Calculated properties

Compound; Space group; System; Method; Remark; Result
AgNi3Cu2; P-3m1; -; HSEsol; doubtful: the cell isn't fully relaxed; theoretical band-gap energy 0.0 eV
LuNi3Si2; #191; (0001) plane strained biaxially by +0.5%; DFT (r2SCAN); -; "a 5.104 angstrom; c-axis lattice parameter 3.576 angstrom; density ρ 8.382 g/cm^3; mean nearest-neighbor separation 2.422 angstrom; shortest center-to-vertex distance in the Lu coordination polyhedron 2.947 angstrom; distance from lutetium to the furthest atom in its first coordination sphere 3.116 angstrom"